crystal, space group, system, method, surface formation energy [J/m²]
Cd2HgSSe2, I-4m2, "(100) surface, 4.3 Å film", HSE06, 0.2